rev-vdW-DF2 predicts that SiBr₂I* → SiBr₂* + I* on the Mo/Si-terminated (110) surface of tetragonal MoSi₂ (remark: this method missed its lab check; further bonds break past the saddle) has an activation barrier relative to the adsorbed reactant of 0.15 eV.
PBEsol predicts that Zn/Sb co-substituted rutile TiO₂ (1 Zn and 2 Sb per 16 f.u., each replacing one Ti) (configuration: lowest energy found, geometry: stress-free, space group: P1, axes: ideal rutile with a ≤ b, single domain, 0 K, fixed strain) (remark: the same calculation in r2SCAN+rVV10 missed its lab check; the rutile cell can't hold a distortion that may lower it; a very soft mode makes the permittivity uncertain along one axis; functionals disagree on whether it's polar; the cell is polar, so this may be a frozen ferroelectric's response; undoped rutile TiO2 comes out much too soft) has a lowest principal value of the static dielectric constant κ of 87.9, a middle eigenvalue of the static dielectric tensor of 111 and a static dielectric constant κ along the highest-permittivity principal axis of 452.
r2SCAN on HSE06 geometries gives the (Li_Mg + Hᵢ) complex in periclase (magnesium oxide) (charge -1, spin 1/2, about C3v symmetry, nucleus: Mg with 6 O at 1.98 to 2.12 Å, 3.62 Å from the atom with the most spin, mean of 3 alike) (remark: this charge is never the stable one) a magnesium-25 quadrupole coupling constant eQV_zz/h of -6.93 MHz and a spin density integrated over the atom's Voronoi cell of 0.005 electrons.
LDA + Kubo-Greenwood on PBEsol geometries predicts that randomly placed Cl atoms on Ni sites in NiAl (Pm-3m) (6.1 per 100 lattice sites, or 12% of the Ni sites, atoms at rest, averaged over directions) (remark: many defects may have changed form on relaxing) has a residual (zero-temperature) resistivity of 94.5 micro-ohm cm and a residual electrical resistivity normalized by defect concentration of 15 μΩ cm per % of sites.
HSE06 on r2SCAN geometries gives an O atom (bonded to 3 Ga; to 1 In and 3 Ga without the defect; 3.83 Å from the defect) at interstitial H (charge -1; as a hydroxyl; nearest metals Ga at 2.5 Å, In at 2.7 Å, Ga at 3.1 Å, In at 3.2 Å and Ga at 3.2 Å) in In-Ga-O in the amorphous phase (In:Ga at. ratio 1:2) (remark: such values missed their lab check; a learned potential made the glass; the structure isn't a minimum in HSE06; metals trap two of the electrons, and in HSE06 such forms are almost never as stable as charge +1; includes a lasting rearrangement of the glass) a NQCC C_Q for ¹⁷O of 3.89 MHz.
ωB97M-V//ωB97X-D3(BJ) gives the gas-phase dissociation W(CO)5(PMe3)⁺ → W(CO)4(PMe3)⁺ + CO (remark: not checked against measurements; far from the other functionals) a D(0 K) of 1.74 eV.
rev-vdW-DF2 predicts that the band of the bend of OH bonded to La (one mode per cell) at the reacting site before the step La-O-H* + Hf(NMe2)4 → La-O-Hf(NMe2)3* + HNMe2 (earlier: LaCp3 binds at O-H and loses Cp as CpH, then H2O replaces the grafted group's Cp with OH, releasing CpH (twice)) on α-cristobalite SiO2(101) with 4.9 single silanols per nm² (1.6 nm² cell) (remark: such values missed their lab check in r2SCAN+rVV10; other bonds also changed, which the equation doesn't show; less sure, as it couples to atoms that were held) has an ω_harm of 429 cm⁻¹.
HSE06 predicts that the (Sn_Hf + W_Hf) complex in monoclinic hafnia (P2₁/c, #14) (charge 0, spin 1, about C1 symmetry, nucleus: O with 1 W at 2.02 Å and 2 Hf at 2.06 to 2.15 Å, 2.02 Å from the atom with the most spin) has an a_iso(¹⁷O) of -0.92 MHz, an A_dip(¹⁷O) (A∥ = A_iso + 2A_dip) of -2.26 MHz, a nuclear quadrupole coupling constant of ¹⁷O of -2.37 MHz, a nuclear quadrupole coupling asymmetry η of 0.74, a spin density integrated over the atom's Voronoi cell of 0.056 electrons and a p-projected spin magnetization within the atom's PAW sphere of 0.014 electrons.
transition-state theory on rev-vdW-DF2 with r2SCAN+rVV10's prefactor predicts that a single B adatom on bare TiC(100) (remark: the same calculation in r2SCAN+rVV10 missed its lab check on barriers) has a hop frequency per pathway in the easiest direction at 25 °C of 8e-11 s⁻¹, a hop frequency per pathway in the easiest direction at 100 °C of 4.2e-06 s⁻¹, a hop frequency per pathway in the easiest direction at 250 °C of 1.1 s⁻¹ and a hop frequency per pathway in the easiest direction at 400 °C of 1100 s⁻¹.
ωB97M-V//r2SCAN+rVV10 gives ZrCl4 adsorbed on zinc-blende ZnS(110), with one H2S for each top Zn, a third of them split into SH and H (coverage 0.82 per nm², intact) (remark: not checked against measurements; at best metastable, as a reacted form is lower in r2SCAN+rVV10) an adsorbate binding energy Eb (more negative = stronger binding) of -1.09 eV.
HSE06 gives Sc on Al's site next to Zr on Al's site in wurtzite AlN (P63mc) (charge 0, spin 1/2, about C1 symmetry, nucleus: Al with 4 N at 1.84 to 1.91 Å, 5.35 Å from the atom with the most spin) a ²⁷Al nuclear quadrupole coupling constant (NQCC) of 3.07 MHz, a nuclear quadrupole coupling asymmetry η of 0.45, a spin density integrated over the atom's Voronoi cell of 0.005 electrons, a s-orbital spin population in the atom's PAW sphere of 0.002 electrons, a p-projected spin magnetization within the atom's PAW sphere of 0.001 electrons and a d-orbital spin population in the atom's PAW sphere of 0.001 electrons.
PBEsol gives Cu(Pd) Σ11 (332)/[11̄0] symmetric tilt grain boundary, fcc Cu host with Pd at the boundary (1.20 nm² per solute atom) (remark: only its sign in r2SCAN was checked against measurements) a free-surface minus interface segregation energy per solute atom (Rice-Wang, negative = embrittling), with the most stable site on either fracture surface of 0.11 eV.
optB88-vdW//rev-vdW-DF2 predicts that the reaction CCO* → C2* + O* on Mo(321) precovered with 18.9 O per nm² (1.11 nm² cell) (remark: the same calculation in rev-vdW-DF2 missed its lab check on clean surfaces' barriers; the surface itself rearranges; the layer rearranges into a lower form than its reference; an adsorbed state may be short-lived; the layer has a lower arrangement that the search missed; the barrier may be too high, as the path starts above the reactants' lowest state; counts from the reactant's rearranged layer; the top may be too high, as its layer is in a higher form than the reactant's; may include a further rebuilding of the surface) has an activation barrier relative to the adsorbed reactant of 3.50 eV.
HSE06 on r2SCAN geometries predicts that an In atom (bonded to 6 O; 3.82 Å from the defect) at interstitial H (charge +1; as a hydroxyl; nearest metals In at 2.7 Å, In at 2.7 Å, In at 2.7 Å, In at 3.2 Å and In at 3.8 Å) in amorphous In₂O₃ (remark: such values missed their lab check, which had only other elements; a learned potential made the glass; the structure isn't a minimum in HSE06) has a ¹¹⁵In nuclear quadrupole coupling constant (C_Q) of -161 MHz.
rev-vdW-DF2//r2SCAN+rVV10 gives the etch step *Zn + *OH + HF(g) + NH3(g) → *Zn-F + H2O(g) + NH3(g) (HF turning OH into H2O, with NH3 as the proton's relay, with its F going to Zn) on OH-terminated a-InGaZnO₄, 6.9 OH/nm² (1.16 nm² surface cell) (remark: not checked against measurements; a better way to the gas may need less; a higher saddle may lie on the way; one patch of a glass that a learned potential made; the saddle covers only a later part of the step; the surface is metastable, as it has a lower form) an overall energy barrier, desorption included (largest energy rise from any state to any later state) of 1.94 eV.
CCSD(T)//ωB97X-D3(BJ) gives gaseous ZnEt2(NH3) (name: amminediethylzinc) (remark: not checked against measurements) an IP_vert of 8.02 eV and an adiabatic ionization energy (AIE) of 7.26 eV.
DD-PBE0 on HSE06 geometries gives Ca_Si in 4H-silicon carbide (P6₃mc, #186) (4H polytype, charge 0, spin 1, on the quasi-cubic site of Si, about Cs symmetry, nucleus: C with 3 Si at 1.84 to 1.86 Å and 1 Ca at 2.24 Å, with the most spin, mean of 2 alike) an isotropic HFCC for ¹³C of 25.9 MHz, an axial component b of the carbon-13 hyperfine tensor (A∥ = a + 2b) of 26.5 MHz and a spin density integrated over the atom's Voronoi cell of 0.555 electrons.
PBEsol gives Te diffusion along the Σ5(310)[001] STGB in fcc Rh (remark: the same calculation in r2SCAN missed its lab check; may depend on the cell's width) a migration energy of the Te interstitial or interstitialcy along [001] of 0.61 eV.
r2SCAN+rVV10 on r2SCAN geometries gives one impact of a neutral 50 eV Ar atom on Si(100)-(2×1):H with one H per dimer Si atom (along the normal, straight-in line passing 0.35 Å from H (z = +1.4 Å) and 0.28 Å from Si (z = 0), z from the top, slab at 0 K, when the projectile feels its largest force) (remark: not checked against measurements; one trajectory, not a mean) a potential energy U, with U = 0 for the slab at rest and the projectile infinitely far away of 18.18 eV.
HSE06 on r2SCAN geometries predicts that an O atom (bonded to 2 In and 2 Ga at 1.97 to 2.22 Å) in In-Ga-O in the amorphous phase (In:Ga at. ratio 2:1) (pristine, quenched model 7) (remark: such values missed their lab check; a learned potential made the glass) has a NQCC C_Q for ¹⁷O of 2.00 MHz.
HSE06 on r2SCAN+rVV10 geometries predicts that P42/nmc tetragonal ZrO₂, Sc on 12.5% of cation sites, compensating O vacancies on 3.12% of O sites (film constrained in plane to the (111) net of the polar phase, biaxially strained by +2%, own lowest-energy orientation, alloy modeled by one Zr₂₈Sc₄O₆₂ SQS) (remark: the same calculation in r2SCAN+rVV10 missed its lab check; the tetragonal cell is distorted, and is tetragonal only on average) has an excess energy over the monoclinic thin film of -22.5 meV per formula unit.
r2SCAN ΔSCF on r2SCAN+rVV10 geometries gives an Al atom (bonded to 3 C, and to O of the surface) of intact adsorbed AlMe3 on bare amorphous Al2O3 (coverage 0.90 per nm²) (remark: not checked against measurements; one small patch, and a learned potential made the glass; at best metastable, as a reacted form is lower) an Al 2p3/2 chemical shift referenced to Al bonded to 3 C in trimethylaluminum (TMA) vapor of -0.33 eV, an initial-state part of the Al 2p3/2 shift relative to Al bonded to 3 C in gaseous AlMe3 of 0.57 eV and a screening part of the Al 2p3/2 shift with respect to Al bonded to 3 C in gaseous trimethylaluminium of -0.90 eV.
r2SCAN gives Cr diffusion via vacancies in rhenium (P6₃/mmc, #194) (on the Re sublattice, in a pair with one Re vacancy) a net Bader charge of the Cr atom in the transition state of 0.67 e, a m_Cr at the TS of 1.52 μ_B, a transition-state relaxation volume of -5.5 Å³ and a minimum Cr-Re distance at the transition state of 2.47 Å.
harmonic transition-state theory on optB88-vdW//rev-vdW-DF2 gives the reaction CHCCHCHCO* → CHCHCCH* + CO* on Pt(111) (remark: the same calculation in rev-vdW-DF2 missed its lab check on barriers) a base-10 logarithm of the forward reaction rate constant in s⁻¹ at 200 °C of 7.3, a base-10 logarithm of the forward reaction rate constant in s⁻¹ at 300 °C of 8.4, a base-10 logarithm of the forward reaction rate constant in s⁻¹ at 400 °C of 9.2 and a log10 of the reverse reaction rate per site in s⁻¹ at unit coverages and 300 °C of 4.0.